Calculated properties

ruthenium metal (Ru) (space group #194), ordered alloy with Ir substituting for 1 of 16 Ru atoms, Ru₁₅Ir (P6̄m2), uncharged cell | RPBE | lattice constant a_avg expressed for the parent unit cell: 2.736 Å | average lattice parameter c referred to the host unit cell: 4.318 Å
Zn-doped BaZrO₃ perovskite (1 Zn replacing Ba per 8 f.u.), sp. gr. P1, zero external stress | r2SCAN+rVV10 (remark: not checked against measurements) | ECoN(Zn): 3.9 | maximum atomic displacement of Zn relative to its ideal position: 1.17 Å | average Zr bond length: 2.102 Å | smallest nearest-neighbor distance around Zr: 2.019 Å | ECoN(Zr): 5.9 | maximum atomic displacement of Zr relative to its ideal position: 0.17 Å
initially bare diamond(100), with symmetric dimers (2×1), after adsorbing 1.0 HCl per nm², reaction HCl(g) → HCl(surface, split or whole), A = 1.01 nm² per surface cell | r2SCAN+rVV10 (remark: this method missed its lab check on metals; r2SCAN+rVV10's magnetism here may be an artefact) | average reaction energy from zero to this coverage: -3.42 eV
OsAl (space group #221), isolated [111] nanowire with a diameter of 0.57 nm, made, 10 atoms/cell, cell formula Al₅Os₅ | r²SCAN (remark: not checked against measurements; partly reconstructed from the ideal cut; magnetic here, unlike the bulk, perhaps spuriously) | energy ΔE above the bulk crystalline phase (T = 0 K): 1.650 eV/atom | (E − E_bulk)/A at 0 K (A the nominal surface area): 2.82 J m⁻²
amorphous mixed oxide of indium, gallium and zinc in the atomic proportions 3:1:1, O atom (neighbours Ga at 2.04 Å (which has 5 O), In at 2.14 Å (5 O), Zn at 2.18 Å (4 O), In at 2.29 Å (6 O); 2.96 Å from the defect) at an O vacancy (charge +2; the missing O was bonded to 4 In; nearest metals In at 2.2 Å, In at 2.6 Å, In at 2.7 Å, In at 3.1 Å and In at 3.6 Å), convolved with a 1 eV broadening function, energies calibrated on the observed peak of ZnO | r2SCAN with a full core hole (remark: such values missed their lab check; a learned potential made the glass) | O K-edge onset energy (σ = 0.25 Mb): 531.57 eV | O K-edge XAS intensity-weighted average energy (IWAE, 528–548 eV): 538.02 eV | O K-edge XAS peak position (1st of 3 peaks): 533.8 eV | position of the 2nd of 3 oxygen K-edge absorption peaks: 537.0 eV | O K-edge XANES peak position (peak 3 of 3): 543.6 eV
4-layer stack of MoSi2N4 in AbBcBbA BcCaCcB CaAbAaC BcCaCcB stacking, bottom-up stacking notation, uppercase anions | optB86b-vdW (remark: not checked against measurements) | E_v vs. top-surface vacuum level: -5.390 eV | energy of the conduction band bottom with the top-side vacuum level set to zero: -3.929 eV
adlayer of ZrCp on Al-terminated D023-ZrAl3(110), lateral cell area: 2.45 nm² | rev-vdW-DF2 (remark: a forced packing, past saturation) | work function at an adsorbate density of 4.9 nm⁻²: 3.38 eV | Bader net charge per adsorbed species (mean) at 4.9/nm²: 0.39 e
Q³ α-cristobalite SiO₂(101) surface (4.9 SiOH nm⁻²), band of the antisymmetric C-H stretch of CH3 bonded to N (the higher in wavenumber of 2 such; 5 modes per cell) at the reacting site after the step O-H* + HfCp(NMe2)3 → O-Hf(NMe2)3* + CpH, A_cell = 1.6 nm² | PBEsol (remark: such values missed their lab check in r2SCAN+rVV10; the product may have lower forms) | intensity-weighted band center in the harmonic approximation: 2999 1/cm
4H-SiC(0001) surface functionalized with one OH at each top-layer Si site, surface O atom (bonded to H and Si, and to Al of the adsorbate; donating an H bond to O; 0.1 Å above the adsorbate-free surface's top heavy atom) beside intact adsorbed AlMe2(OiPr), adsorbate coverage of 1.02 per nm² | PBEsol ΔSCF on r2SCAN+rVV10 geometries (remark: its lab check passed, but had no case like this; an idealized termination) | O 1s core ionization energy (relative to the vacuum level of the surface with no adsorbate, calibrated using one experimental peak): 537.48 eV
a Ge vacancy near the interface of HfO2 on Ge(001), 1.8 Å into the Ge from interface 1, the upper (001) face of Ge against HfO2, at a site bonded to 4 Ge | HSE06 (remark: one site in one model; the defect moves or rebonds away from this site; this method missed its lab check) | isotropic part of the 73Ge hyperfine tensor at the atom with the largest spin, charge state +3: -177.7 MHz
an extra Ti atom in amorphous Al2O3, mean over cells' lowest sites | r²SCAN (remark: not checked against measurements; a learned potential made the glass; charge or spin leaves the guest in some cells) | (2+/+) defect level above the top of the valence band: 3.42 eV | (+/0) defect level above the top of the valence band: 3.92 eV
splitting of surface-bound SiH₂I₂ into adsorbed SiHI₂ and one hydrogen adatom on the silicon-terminated (101̄2) face of TaSi₂ precovered with 15.7 fluorine atoms per square nanometer, lateral cell area: 1.53 nm² | optB88-vdW//rev-vdW-DF2 (remark: the same calculation in rev-vdW-DF2 missed its lab check on clean surfaces' barriers; the surface itself rearranges; it may split as it lands; the layer has a lower arrangement that the search missed; the layer rearranges into a lower form than its reference; the search may have missed a lower arrangement of the layer; may include a further rebuilding of the surface) | E_a from the adsorbed reactant: 1.17 eV
bilayer of HfSSe (S-Hf-Se from the bottom) on HfSSe (Se-Hf-S from the bottom) sliding from AcB CbA to AcB AcB stacking, bottom-up stacking notation, uppercase anions | rev-vdW-DF2 (remark: not checked against measurements) | lattice constant a (taken from the isolated layer and kept fixed): 3.675 Å
near-interfacial nitrogen vacancy in the Si₄O₅N₂/Si(001) system, in a-Si₄O₅N₂ 1.7 Å from interface 1, at a site bound to 3 Si, Fermi energy at the Si valence-band edge, against the isolated N₂ molecule | r²SCAN (remark: one site in one model; the carrier is trapped on other atoms nearby; its rebonding leaves an atom further out short of a bond; not checked against measurements) | defect formation energy in charge state 0: 4.38 eV
monoclinic zirconium dioxide, Ga_Zr–Hf_Zr center, charge 0, spin 1/2, about C1 symmetry, nucleus: O with 1 Ga at 2.17 Å and 2 Zr at 2.28 to 2.29 Å, with the most spin | r2SCAN on HSE06 geometries (remark: a lower, rearranged state exists; in a test radical the isotropic part was over 25% off the all-electron value) | ¹⁷O Fermi contact term: -95.3 MHz | A_dip(¹⁷O) (A∥ = A_iso + 2A_dip): -119 MHz
reaction Ni(EtCp)2* → Ni(cyclo[C(CHCH3)CHCHCHCH])(EtCp)* + H* on Al/Ni-terminated NiAl(110) precovered with 2.4 (EtCp) per nm², lateral cell area: 1.64 nm² | RPBE//rev-vdW-DF2 (remark: the barrier may be too high, as the path starts above the reactants' lowest state; the layer rearranges into a higher form than its reference, and a lower one may exist; the search may have missed a lower arrangement of the layer; the reactant is unbound in this method, so this means little) | E_a from the adsorbed reactant: 2.73 eV
amorphous In-Ga-Zn oxide (In:Ga:Zn = 5:1:3), Ga atom (with a share of the trapped electrons; neighbours O at 1.84, 1.92 and 1.98 Å; nearest metal In at 2.86 Å; 1.84 Å from the defect) at an O vacancy holding one H (charge -1; as H on metal; the missing O was bonded to 2 In, 1 Ga and 1 Zn; nearest metals Ga at 1.8 Å, In at 2.1 Å, In at 2.2 Å, Zn at 2.2 Å and In at 3.5 Å) | LAK ΔSCF on r2SCAN geometries (remark: not checked against measurements; a learned potential made the glass; it may ionize in a larger cell; metals trap two of the electrons, and in HSE06 such forms are almost never as stable as charge +1; without the cell's charged background, about 0.2 eV higher per unit of positive charge) | Ga 2p BE shift vs. mean Ga BE of the defect-free film: -0.53 eV
amorphous mixed oxide of indium, gallium and zinc in the atomic proportions 3:2:1, O atom (bonded to 3 In and 1 Ga; 3.03 Å from the defect) at an O vacancy (charge 0; the missing O was bonded to 3 In and 1 Ga; nearest metals In at 1.9 Å, In at 2.1 Å, In at 2.4 Å, Ga at 2.4 Å and Ga at 3.7 Å) | LAK on r2SCAN geometries (remark: such values missed their lab check; a learned potential made the glass; it may ionize in a larger cell) | ¹⁷O quadrupolar coupling constant C_Q: -1.86 MHz
InP (space group F-43m), ordered alloy with C on 1 of 8 P sites, neutral In8P7C cell of symmetry F-43m | r²SCAN (remark: good to about 1 Å³) | ΔV per C atom vs. the undoped host: -21.9 Å³
the aqueous cleavage of the Ge-Ge bond of Ge(OGeH3)(GeH3)2-GeH3 (a cluster model of germanium under its native oxide) by HF, 3 further explicit waters, etchant at 1 mol/L, direct path with no adduct | r2SCAN-D4/SMD//B3LYP-D4 (remark: this method missed its lab check; in ωB97M-V/SMD it lies below a neighboring minimum, so is no barrier from that side) | relative free energy of the second transition structure (H transfer) at 25 °C, with the sum of the isolated reactants set to zero: 115.8 kJ/mol
cristobalite-like germanium diselenide (space group #122), Sr_Ge center, chemical potentials referenced to the elemental phases | HSE06 (remark: not checked against measurements) | midgap formation energy: -1.22 eV | preferred defect charge q with the electron chemical potential at mid-gap: 0.00 e | energy of formation for net charge +2 with the electron chemical potential at the VBM: -2.19 eV | energy of formation for net charge 0 with the electron chemical potential at the VBM: -1.22 eV | energy of formation for net charge -2 with the electron chemical potential at the VBM: 1.63 eV
amorphous indium-gallium oxide (3:1 In:Ga), O atom (bonded to 4 In at 2.09 to 2.26 Å), pristine structure from quench run 8 | HSE06 on r2SCAN geometries (remark: such values missed their lab check; a learned potential made the glass) | ¹⁷O quadrupolar coupling constant C_Q: 2.79 MHz
(0001) surface of β-Si₃N₄ with 6.0 F/nm² and 6.0 NH/nm², surface N atom (bonded to H and Si, and to O of the adsorbate; 1.2 Å below the adsorbate-free surface's top heavy atom) beside adsorbed atomic O, adsorbate coverage of 0.67 per nm² | r2SCAN+rVV10 (remark: a bond of the surface opens) | N–H bond length: 1.01 Å | N–Si bond length: 1.73 Å | length of the N-O bond to the adsorbed species: 1.44 Å
amorphous In-Ga-Zn oxide (In:Ga:Zn = 2:3:1), Zn atom (bonded to 4 O at 1.89 to 2.02 Å) (the lower in coupling of 2 such), defect-free, quenched sample 6 | HSE06 on r2SCAN geometries (remark: such values missed their lab check; a learned potential made the glass; the sign means little, as η is near 1) | ⁶⁷Zn C_Q: 14.9 MHz
Sb on Si's site near the interface of SiO2 on Si(001) (model 3), at a depth of 1.2 Å in amorphous SiO₂ from interface 2, 4-fold coordinated by O | TASK (remark: one site in one model; shallow levels aren't counted; includes a wider rearrangement of the stack) | q(E_F = E_VBM), Si: 1 e | equilibrium charge state at E_F = E_C in Si: -1 e
amorphous gallium-zinc oxide (5:1 Ga:Zn), Ga atom (bonded to 5 O; 3.54 Å from the defect) at an O vacancy holding two H (charge 0; as two H on metals; the missing O was bonded to 3 Ga; nearest metals Ga at 1.7 Å, Ga at 1.9 Å, Ga at 2.1 Å, Zn at 2.9 Å and Ga at 3.0 Å) | LAK on r2SCAN geometries (remark: such values missed their lab check; a learned potential made the glass; the sign means little, as η is near 1) | gallium-71 quadrupolar coupling C_Q: 18.6 MHz
•Ga≡N3 defect near the interface of SiO₂ on polar-face Al₀.₂₅Ga₀.₇₅N, 0.6 Å into the Al0.25Ga0.75N from interface 1, the metal face, (0001), of Al0.25Ga0.75N against SiO2, total charge 0, reaction: among the atoms of Ga• + H2O, a step that breaks Ga-O and O-H and forms Al-O, Ga-H, Ga-O and Ga-O | HSE06 (remark: one path at one site in one model; an end point may not be fully relaxed; may include a change elsewhere in the stack; the end is hardly a minimum; the products have a lower arrangement; not checked against measurements) | energy of the final state with respect to the neutral dangling bond plus free H₂O: 0.48 eV
Pca2₁ Hf₀.₅Zr₀.₅O₂ with Mg on 6.25% and W on 6.25% of the cation sites, stress-free, one SQS (Hf₁₄Zr₁₄Mg₂W₂O₆₄), homogeneous switching, polar layers become spacers and spacers become polar | r2SCAN+rVV10 | mean anion displacement between the two polarization states, relative to the cations: 0.554 Å | effective charge of an anion over its travel: -1.98 e
amorphous In-Zn oxide (In:Zn = 1:2), H atom (neighbours Zn at 1.63 Å (which has 3 O), Zn at 1.70 Å (3 O); nearest O at 2.48 and 2.68 Å) at an O vacancy holding one H (charge -1; as H on metal; the missing O was bonded to 5 Zn; nearest metals Zn at 1.8 Å, Zn at 1.9 Å, Zn at 2.1 Å, Zn at 2.2 Å and Zn at 2.3 Å) | LAK on r2SCAN geometries (remark: such values missed their lab check, which had only other elements; a learned potential made the glass; it may ionize in a larger cell; metals trap two of the electrons, and in HSE06 such forms are almost never as stable as charge +1) | ²H C_Q: 0.062 MHz | asymmetry parameter of the nuclear quadrupole interaction: 0.60
the gas-phase silylation Hf(N(CH3)2)3Cp + SiH4 → Hf(N(CH3)2)3(SiH3) + CpH | ωB97X-D3(BJ) | entropy of activation at 298 K and 1 bar (singlet pathway, from separated reactants): -147.2 J/(mol K) | zero-point vibrational energy contribution to the enthalpy of activation from separated reactants along the singlet path: 1.1 kJ/mol
an O vacancy with added H near the interface of Al2O3 on 4H-SiC(0001), 0.8 Å into the amorphous Al2O3 from interface 1, the Si face, (0001), of 4H-SiC against Al2O3 | HISS (remark: one site in one model; a metastable level in HSE06; includes a wider rearrangement of the stack; the same calculation in HSE06 missed its lab check) | (0/-1) charge transition level above the VBM of 4H-SiC: 2.44 eV
clean Ni(111) single-crystal surface, ordered monolayer of the thiol C12H10S (R-SH → RS* + ½ H2, R = biphenyl-4-yl), 3.85 molecules/nm², 2 per cell | rev-vdW-DF2 | mean molecule–substrate bond count: 3 per molecule | mean bond length between adsorbate S and surface Ni: 2.22 Å